With rev-vdW-DF2//r2SCAN+rVV10, we obtain for the reaction Ni(CO)4 → Ni(CO)3* + CO (neutral ligand's displacement) on α-cristobalite SiO$_2$(101) with 4.9 single Si-OH groups per nm² (1.63 nm² slab cell) (remark: not checked against measurements) an E$_a$ from the adsorbed state of 1.18 eV, an E$_{TS}$ relative to separated reactants of 0.80 eV, an E$_b$,rev referenced to the adsorbed products of 0.08 eV and an overall activation energy, largest rise from any state to a later one, with desorption included of 1.23 eV.